| formula | space group | system | functional | result | lab value |
|---|---|---|---|---|---|
| monoclinic HfS$_{3}$ (hafnium sulfide) | P2$_{1}$/m, monoclinic | - | HSE06+D3 | calculated electronic band gap 1.9 eV | optical gap = 2.8 eV (ZrSe3 type, optical absorption) |
| trigonal ordered Sn$_{0.0625}$Ge$_{0.75}$Si$_{0.1875}$ | P3m1, trigonal | - | r²SCAN | lowest zone-center optical phonon frequency (negative if imaginary) 33.81 cm-1 | - |
| rhombohedral MgGeN$_{2}$ | R3m, rhombohedral | uniaxially strained by +1% along [0001], zero transverse strain | r²SCAN | elastic strain energy 1.036 meV/atom; uniaxial stress (+ tensile, − compressive) 3.075 GPa | - |
| orthorhombic V-Al compound V$_{2}$Al | Cmcm, orthorhombic | +2% (010) biaxial strain | r²SCAN | a-axis lattice constant 4.335 Å; lattice parameter b 9.145 Å; lattice parameter c 4.245 Å; ρ$_{calc}$ 5.086 g/cm³; average nearest-neighbor distance 2.567 Å; shortest V–X distance (X in the first shell) 2.549 Å | - |
| tetragonal Li$_{4}$HfS$_{4}$ (lithium hafnium sulfide) | I$\bar{4}$2m, tetragonal | - | GGA-PBEsol | θ$_{D}$^el 258.1 K | - |
| tetragonal BaTa$_{2}$P$_{2}$ (barium tantalum phosphide) | I4/mmm, tetragonal | - | AM05 | mean atomic volume 21 Å3/atom | - |
| CsLiTeCl6 | P312 | - | PET-OMAD-S (machine-learned potential) | mean atomic volume 32 Å3/atom | - |
| Ta2Ti2GeSi | P4mm | +2.25% shear strain between [110] and [001] | LDA | calculated electronic band gap 0.0 eV | - |